[RPBE//rev-vdW-DF2] reaction AlH(Me-amd)* → Al(Me-amd)* + H* on Ir(111), Me-amd: N,N'-dimethylacetamidinate (remark: a bond is so stretched that an adsorbate may be little more than its pieces): transition-state energy relative to the adsorbed reactant = 0.18 eV
[r2SCAN+rVV10] (101)-oriented α-cristobalite SiO₂ with a single-silanol surface concentration of 4.9 × 10¹⁴ cm⁻², Hf atom (in a molecule with no bond to the surface; bonded to 4 N) of intact adsorbed Hf(NEtMe)4, 0.61 nm⁻² coverage (remark: at best metastable, as a reacted form is lower): shortest Hf–N bond length = 2.01 Å, maximum Hf–N bond length = 2.15 Å, vertical position with respect to the top non-H surface atom prior to adsorption = 3.1 Å
[RPBE//r2SCAN+rVV10] surface site with coordination number 5 on α-AlF₃(011̄2), reaction Al(NMe2)* + F* + Ga(NMe2)3(g) → Al(NMe2)2* + GaF(NMe2)2(g) at a top Al atom (originally bonded to 5 F), 1.92 nm² surface cell (remark: not checked against measurements; a state may be metastable): ΔE of ligand uptake = 0.74 eV
[RPBE//r2SCAN+rVV10] Cu(100) surface carrying 3.9 adsorbed iodine atoms per nm², with no termination before adsorption, reaction 1/2 I2(g) → I(surface), 1.01 nm² surface cell (remark: r2SCAN+rVV10 missed its lab check): integral reaction energy at this coverage, averaged from zero coverage = -1.41 eV, mean energy of reaction for raising the coverage from 1.0 per nm² to this value = -1.43 eV
[r2SCAN-D4//ωB97X-D3(BJ)] the product complex of the gas-phase ligand exchange ScBr3 + AlI3 → ScBr2I + AlBrI2, singlet (remark: not checked against measurements): enthalpy at 298 K with respect to the infinitely separated reactants = -143.3 kJ mol⁻¹
[a mean-field microkinetic model on optB88-vdW//rev-vdW-DF2 (worse than guessing on published processes)] thermal ALD of Rh on Rh(111) from Rh(cod)Cp, then NH3, then H2, doses: 10 Pa for 2 s then 100 Pa for 10 s then 100 Pa for 10 s, with 5 s purges, cod: 1,5-cyclooctadiene (remark: this model missed its lab check; the model has no sink for the precursor's carbon, so any that stays limits growth): T_min of the ALD window (scan range 50–400 °C) = 325 °C
[r2SCAN+rVV10] amorphous Si₃N₄ film surface with NH₂ and NH site densities of 4.3 and 4.3 nm⁻², respectively, reaction [C2H3O2]* + MoCl5 → Cl* + [C2H3O2]MoCl4 at a full inhibitor layer of acetic acid (bound by AcOH + NH2* → C2H3O2* + NH3; 4.3 per nm²), 1.16 nm² supercell (remark: not checked against measurements; its edge-sharing tetrahedra may be unusually reactive; one patch of a glass that a learned potential made; the slab has a lower form): final-state energy with products adsorbed, relative to reactants at infinite separation = -0.37 eV, reaction energy including product desorption, relative to the separated reactants = -0.04 eV
[DFT-r2SCAN] α-alumina [R3̄c], Cuᵢ center, net charge +1 e (remark: rough, as an atom is too loosely held to be harmonic): Cu self-force constant along the softest principal axis = 5.4 eV/Å², middle eigenvalue of the on-site force-constant matrix of Cu = 5.4 eV/Å², on-site force constant of Cu along the stiffest direction = 18.4 eV/Å²
[binary-encounter-Bethe (BEB) theory on Hartree-Fock orbitals with an ωB97M-V threshold] gaseous SiF3(acac), name: (acetylacetonato)trifluorosilane (remark: not checked against measurements): total electron-impact ionization cross section at 100 eV = 17.0 Å², total electron-impact ionization cross section at 200 eV = 14.8 Å², total electron-impact ionization cross section at 500 eV = 9.34 Å², total electron-impact ionization cross section at 1000 eV = 5.83 Å²
[r2SCAN on r2SCAN+rVV10 geometries] self-standing TiO₂(010) film of 5 cationic layers derived from the bulk brookite structure, indices based on a 9.2 × 5.4 × 5.1 Å unit cell, bare surfaces (remark: not checked against measurements): γ_surf (mean of both faces) = 1.1 J/m2, absolute electrostatic potential energy difference between the vacuum regions on either side of the slab = 0.00 eV
[LAK on r2SCAN geometries] amorphous 1:3:2 indium-gallium-zinc oxide, O atom (bonded to 1 In, 1 Ga and 1 Zn; 3.28 Å from the defect) at an O vacancy holding two H (charge +2; as one H on metal and a hydroxyl; the missing O was bonded to 2 Ga and 1 Zn; nearest metals Ga at 1.9 Å, Ga at 2.0 Å, Zn at 2.9 Å, Ga at 3.3 Å and Ga at 3.3 Å) (remark: such values missed their lab check; a learned potential made the glass): ¹⁷O QCC (C_Q) = 4.61 MHz
[DFT-r2SCAN] Re₂Al [I4/mmm], rhenium-on-aluminum-site plus aluminum monovacancy pair (remark: not checked against measurements; uses lower magnetic states in which it wasn't relaxed): migration volume along c = 6.0 Å³, absolute value of the imaginary vibrational frequency at the transition state for the jump along the c axis = 3.1 THz
[binary-encounter-Bethe (BEB) theory on Hartree-Fock orbitals with an ωB97M-V threshold] gaseous Cu(OAc)2, name: bis(acetato)copper (remark: not checked against measurements; its ionization threshold is unsure; Hartree-Fock's electronic state may differ from DFT's): peak electron-impact TICS = 15.4 Å², electron energy at the ionization cross section maximum = 98 eV
[r2SCAN on r2SCAN+rVV10 geometries] clean Mo(110) surface, In atom (bonded to 4 Mo of the surface) of reacted InCl3 (split into In (on Mo) and 3 × Cl (on Mo)), 0.89 nm⁻² coverage (remark: other products may be lower): initial-state Bader charge of In (no core hole) = 0.06 e, In Bader charge (core-hole state, incl. hole charge) = -0.05 e, core-hole-induced increase in the adsorbate's Bader electron count (overestimates CT) = 1.09
[rev-vdW-DF2] surface reaction AlH₂F_ads → AlH₂_ads + F_ads on RhAl(110), Al/Rh termination (remark: this method puts whole depositions too far uphill): ΔEr (each adsorbed species calculated separately) = 1.20 eV
[transition-state theory on r2SCAN-D4//ωB97M-V] gas-phase reaction Ge(OEt)2 → GeH(OEt) + MeCHO (remark: not checked against measurements; the saddle lies below the separated products): log10(k∞/s⁻¹) at 200 °C = -1.5, log10(k∞/s⁻¹) at 300 °C = 1.1, log10(k∞/s⁻¹) at 400 °C = 3.0